Simulation summary

diamond-cubic Ge [Fd-3m], In on Ge's site, charge -1 by r2SCAN -> In–Ge interatomic distance (4 closest Ge neighbours) 2.56 Å, stretching force constant between indium and each of its 4 nearest germanium atoms 7.2 eV/Å²
zinc-blende Ge0.5Si0.5, In replacing Si, ordered host, defect in charge state -1 by r2SCAN -> In–Ge interatomic distance (4 closest Ge neighbours) 2.55 Å, stretching force constant between indium and each of its 4 nearest germanium atoms 7.4 eV/Å²